Antisite N on the Al sublattice (N_Al) in GaAl3N4 (No. 31) (site 2a at 0 0.83 0.5) was studied in r²SCAN with HSE06 band edges, where its charge-state transition level (3-/4-) referenced to the VBM equals 4.89 eV and its charge-state transition level (3-/4-) under the CBM equals 0.07 eV. Within r²SCAN+rVV10 with HSE06 band edges, a N atom occupying a Se lattice site (N_Se) in calcium selenogallate (No. 97) (in the growth that favours it most) is found to have a midgap formation energy of 2.42 eV. Within HSE06, Sn on Ge's site next to interstitial H in zinc-blende SiGe (F-43m) (an ordered alloy) is found to have a M_tot (q = -1) of 0 μ_B. A chemically disordered alloy of Pb0.733Y0.267Te (No. 225) was studied in HSE06 (remark: The cell didn't keep the structure that is given, since its atoms moved up to 1.7 Å from their sites, so its values are those of a distorted form), where its calculated band-gap energy equals 0.73 eV.